Simulation summary

| crystal | symmetry | system | method | result | measured |
|---|---|---|---|---|---|
| ordered Sc0.4In0.4Ga0.2N | #12 | (100) slab, 13.8 Å thin film | r2SCAN+SOC | work function Φ 5.26 eV | - |
| A15 Nb3Au | - | arsenic at the niobium position (As_Nb), sublattice concentration 1/24 | GGA-PBEsol | substitutional energy 0.03 eV | - |
| LaPtAs | - | (110) thin film, thickness: approx. 7 Å, indexing: ordered cell, substitution: Gd for outermost La | r²SCAN | total magnetic moment per atom 0.94 μB/atom | - |
| CaAu10Cu2 | #2 | - | r2SCAN+SOC | density of states within about 0.4 eV of the Fermi energy 0.276 states/eV per atom | - |
| arsenic triselenide | #12 | titanium at the arsenic position (Ti_As) (6-fold site), x_Ti = 4.17% | r2SCAN+rVV10 | lattice parameter a 13.62 Å; unit cell dimension b 3.763 Å; c-axis lattice parameter 9.457 Å; average bond length at the dopant site (6 nearest neighbors) 2.586 Å; volume change per atom 0.096 % | - |
| TaNb2MoCo12 | #107 | neutral molybdenum-on-cobalt antisite (Mo_Co) (site 3 of 4), 32-atom supercell, elemental reference states | r2SCAN+rVV10 | formation energy 1.09 eV | - |
| Ta2PTe7I2 | #1 | small pair separation | rVV10 | pair interaction energy (negative = attractive) -0.438 eV | - |
| Hg2ZnTe3 | #119 | (100) slab, 4.5 Å thin film | GGA-PBEsol | surface energy γ 0.18 J m⁻² | - |
| CrCo2Ga | #225 | germanium at the gallium position (Ge_Ga), sublattice concentration 1/8 | DFT-LDA | density of states within about 0.4 eV of the Fermi energy 1.054 states/eV per atom; spin polarization near E_F 72.36 %; cell spin magnetic moment 25.11 Bohr magnetons; maximum site-projected spin moment 1.575 Bohr magnetons | - |
| AgCuSn | #216 | - | GGA-PBEsol | E_f 0.04 eV/atom | - |
| MgWPt2 | P4/mmm | - | r²SCAN | density of states within about 0.4 eV of the Fermi energy 0.470 states/eV per atom | - |
| Sc3Pd2In3 | #189 | - | PET-MAD-S 1.6 (machine-learned potential) | K_0 78 GPa | - |
| chalcopyrite AgInS2 | I-42d | Ge substituting for In, 1 in 8 | HSE | calculated largest energy gap near the Fermi level 1.085 eV; calculated electronic gap between occupied and empty levels 0.000 eV | undoped AgInS2 (chalcopyrite, I-42d): band gap = 1.9 eV |
| ordered Sr0.5Ca0.5RuO3 | #38 | chlorine at the oxygen position (Cl_O) (site 2 of 4), sublattice concentration 1/18 | r²SCAN | substitutional energy 2.68 eV | - |
| SrCoNiP2 | #119 | (100) slab, 3.8 Å thin film | GGA-PBEsol | density of states within about 0.2 eV of the Fermi energy 0.759 states/eV per atom; maximum site-projected spin moment 0.000 Bohr magnetons | - |
| Rh2Sn3 | P63/mmc | (11-20) surface, 4.2 Å film | r²SCAN | density of states within about 0.2 eV of the Fermi energy 0.819 states/eV per atom | - |